DFT results

Within r2SCAN, a regular Ge-Ge bond plus O near the nitrided-GeO2-on-Ge(001) interface (1.1 Å into the Ge from interface 2) (remark: one site in one model; one charge is only metastable; the defect moves or rebonds away from this site; its rebonding leaves an atom further out short of a bond; the same calculation in HSE06 missed its lab check) is found to have a transition level above valence band of Ge (+2/0) of -0.59 eV.
a V_O–2H complex near the Al2O3/Ge(001) interface (0.4 Å into the amorphous Al2O3 from interface 1, the upper (001) face of Ge against Al2O3) was studied in HSE06 (remark: one site in one model; a metastable level; includes a wider rearrangement of the stack; its rebonding leaves an atom further out short of a bond; this method missed its lab check), where its transition level above valence band of Ge (+2/+1) equals 0.15 eV.